| Crystal | System | Method | Remark | Result |
|---|---|---|---|---|
| the aqueous cleavage of the Si-H bond of Si(SiH3)(PH2)(OH)-H (a cluster model of silicon with phosphorus) by F⁻ | 3 further explicit waters, etchant at 1 mol/L, an alternative to the lowest path found, associative path | DLPNO-CCSD(T)/CBS//B3LYP-D4 plus ωB97M-V/SMD solvation | this method missed its lab check | overall free-energy barrier ΔG‡ (25 °C, largest climb from the reactants or any earlier minimum) 96.8 kJ/mol |
| F⁻-induced Ge–Si bond scission in the SiGe model cluster GeH(OH)2-SiH3 in water | 3 further explicit waters, etchant at 1 mol/L, an alternative to the lowest path found, direct path with no adduct | ωB97M-V/SMD//B3LYP-D4 | this method missed its lab check; ωB97M-V's barriers for Ge and SiGe are far above those from measured etch rates | overall free-energy barrier ΔG‡ (25 °C, largest climb from the reactants or any earlier minimum) 132.6 kJ/mol |
| aqueous hydrolysis of the germanium model compound GeH2(GeH3)-GeH3 at the Ge-Ge bond | 3 further explicit waters, in pure water, direct path with no adduct | PBE0-D3(BJ)/SMD//B3LYP-D4 | this method missed its lab check; rough, as its top isn't a saddle; ωB97M-V's barriers for Ge and SiGe are far above those from measured etch rates | overall free-energy barrier ΔG‡ (25 °C, largest climb from the reactants or any earlier minimum) 172.8 kJ/mol; per-bond log10 TST rate (rate in s⁻¹) in water alone at T = 25 °C -17.5 |
| aqueous H2O2 oxidation of the Si–H bond in the SiGe model cluster Si(GeH3)2(OH)–H | 3 further explicit waters, etchant at 1 mol/L, multistep oxidation | PBE0-D3(BJ)/SMD//B3LYP-D4 | this method missed its lab check | overall free-energy barrier ΔG‡ (25 °C, largest climb from the reactants or any earlier minimum) 103.3 kJ/mol; log10 k (Eyring, per bond, k in s⁻¹, 25 °C, 1 M etchant) -5.3 |
| aqueous cleavage of the Si-O bond of Si(OH)3-OB(OH)3⁻ (a cluster model of borosilicate glass) by water | 3 further explicit waters, in pure water, associative path | ωB97M-V/SMD//B3LYP-D4 | this method missed its lab check | overall free-energy barrier ΔG‡ (25 °C, largest climb from the reactants or any earlier minimum) 105.7 kJ/mol; per-bond log10 TST rate (rate in s⁻¹) in water alone at T = 25 °C -5.7 |
| aqueous reaction Si(OH)3-OH + H3O⁺ (acid hydrolysis of the Si-O bond) | 3 further explicit waters, etchant at 1 mol/L, an alternative to the lowest path found, associative path | r2SCAN-D4/SMD//B3LYP-D4 | this method missed its lab check; probably too high, as the hydronium must stay beside the bond | overall free-energy barrier ΔG‡ (25 °C, largest climb from the reactants or any earlier minimum) 67.0 kJ/mol |
| aqueous cleavage of the Hf-O bond of Hf(OH)3-OY(OH)2(H2O) (a cluster model of doped or mixed HfO2) by OH⁻ | 3 further explicit waters, etchant at 1 mol/L, hydrolysis | PBE0-D3(BJ)/SMD//B3LYP-D4 | this method missed its lab check; the metal has fewer neighbors than in many solids, so may react far more easily than its film; the metal may hold too few waters; ωB97M-V's barriers on metals are below measured ones; forms with a further bridge, which can be much lower, were left out | overall free-energy barrier ΔG‡ (25 °C, largest climb from the reactants or any earlier minimum) 56.6 kJ/mol; log10 k (Eyring, per bond, k in s⁻¹, 25 °C, 1 M etchant) 2.9 |
| aqueous-phase Si–F bond breaking induced by the OH⁻ ion in SiH2(SiH3)–F (model cluster for halogen-etched silicon) | 3 further explicit waters, etchant at 1 mol/L, associative path | DLPNO-CCSD(T)/CBS//B3LYP-D4 plus ωB97M-V/SMD solvation | this method missed its lab check; rough, as its top isn't a saddle | overall free-energy barrier ΔG‡ (25 °C, largest climb from the reactants or any earlier minimum) 35.8 kJ/mol; log10 k (Eyring, per bond, k in s⁻¹, 25 °C, 1 M etchant) 6.5 |
| the aqueous cleavage of the Ge-H bond of GeF3-H by HF2⁻ | 3 further explicit waters, etchant at 1 mol/L, associative path | r2SCAN-D4/SMD//B3LYP-D4 | this method missed its lab check; ωB97M-V's barriers for Ge and SiGe are far above those from measured etch rates | overall free-energy barrier ΔG‡ (25 °C, largest climb from the reactants or any earlier minimum) 45.1 kJ/mol; log10 k (Eyring, per bond, k in s⁻¹, 25 °C, 1 M etchant) 4.9 |
| fluorinated SiO2 Si-F scission by H2O with HF as the assisting species (Si(OSiH3)3-F cluster, aq.) | 3 further explicit waters, etchant at 1 mol/L, associative path | ωB97M-V/SMD//B3LYP-D4 | this method missed its lab check | overall free-energy barrier ΔG‡ (25 °C, largest climb from the reactants or any earlier minimum) 81.2 kJ/mol; log10 k (Eyring, per bond, k in s⁻¹, 25 °C, 1 M etchant) -1.4; log k_2 (Eyring, per bond, k_2 in M⁻¹ s⁻¹, 25 °C, infinite dilution) -1.4 |
| neutral aqueous hydrolysis of Ge(SiH3)F2–SiH3 (a cluster mimicking SiGe) at the Ge–Si bond | 3 further explicit waters, in pure water, direct path with no adduct | PBE0-D3(BJ)/SMD//B3LYP-D4 | this method missed its lab check; ωB97M-V's barriers for Ge and SiGe are far above those from measured etch rates | overall free-energy barrier ΔG‡ (25 °C, largest climb from the reactants or any earlier minimum) 153.2 kJ/mol; per-bond log10 TST rate (rate in s⁻¹) in water alone at T = 25 °C -14.0 |
| reaction of H3PO4 with Ti(OH)3–OTi(OH)3 (model compound for TiO2) that cleaves the Ti–O linkage in aqueous solution | 3 further explicit waters, etchant at 1 mol/L, an alternative to the lowest path found, a path on which the metal first binds the new group | LC-ωPBE-D3(BJ)/SMD//B3LYP-D4 | this method missed its lab check; the metal has fewer neighbors than in many solids, so may react far more easily than its film; the metal may hold too few waters; ωB97M-V's barriers on metals are below measured ones; forms with a further bridge, which can be much lower, were left out | overall free-energy barrier ΔG‡ (25 °C, largest climb from the reactants or any earlier minimum) 44.7 kJ/mol |
| Si-O cleavage in Si(OH)3-OPO(OH)2 (cluster model of PSG, etchant: HF, solvent: water) | 3 further explicit waters, etchant at 1 mol/L, associative path | PBE0-D3(BJ)/SMD//B3LYP-D4 | this method missed its lab check | overall free-energy barrier ΔG‡ (25 °C, largest climb from the reactants or any earlier minimum) 41.1 kJ/mol; log10 k (Eyring, per bond, k in s⁻¹, 25 °C, 1 M etchant) 5.6 |
| Si-Br bond breaking in SiH3-Br (etchant: HF, solvent: water) | 3 further explicit waters, etchant at 1 mol/L, associative path | ωB97M-V/C-PCM//B3LYP-D4 | this method missed its lab check | overall free-energy barrier ΔG‡ (25 °C, largest climb from the reactants or any earlier minimum) 29.7 kJ/mol; log10 k (Eyring, per bond, k in s⁻¹, 25 °C, 1 M etchant) 7.6 |
| the aqueous cleavage of the Ge-O bond of Ge(OH)2F-OSiH3 (a cluster model of SiGe's oxide) by F⁻ | 3 further explicit waters, etchant at 1 mol/L, associative path | LC-ωPBE-D3(BJ)/SMD//B3LYP-D4 | this method missed its lab check | overall free-energy barrier ΔG‡ (25 °C, largest climb from the reactants or any earlier minimum) 55.0 kJ/mol; log10 k (Eyring, per bond, k in s⁻¹, 25 °C, 1 M etchant) 3.2 |
| rupture of the silicon–carbon bond of the low-k organosilicate model compound Si(OSiH3)3-CH3 by the F⁻ anion in an aqueous medium | 3 further explicit waters, etchant at 1 mol/L, associative path | DLPNO-CCSD(T)/CBS//B3LYP-D4 plus ωB97M-V/SMD solvation | this method missed its lab check; B3LYP-D4 and ωB97M-V disagree, so the saddle may be misplaced | overall free-energy barrier ΔG‡ (25 °C, largest climb from the reactants or any earlier minimum) 202.9 kJ/mol; log10 k (Eyring, per bond, k in s⁻¹, 25 °C, 1 M etchant) -22.8 |